Calculated properties

Calculations on the (101) surface of TaPt intermetallic [P4/mmm] (18.4-Å-thick slab) with r²SCAN+SOC yield a density of states within about 0.2 eV of the Fermi level of 0.653 states/eV per atom. Calculations on a two-dimensional structure of ZrTe₃ (zirconium tritelluride) [P2₁/m] (3 monolayers) with LDA yield a density of states within about 0.2 eV of the Fermi level of 0.303 states/eV per atom. With LDA, we obtain for Sc₂Cu₂Zn₃ intermetallic [C2/m] a density of states within about 0.2 eV of the Fermi level of 0.623 states/eV per atom. Calculations on a (010) film of Ta3Al (about 10 Å thick (on the ordered crystal's own axes), with Ga for the outermost Al) with HSE06 yield a density of states within about 0.2 eV of the Fermi level of 0.517 states/eV per atom.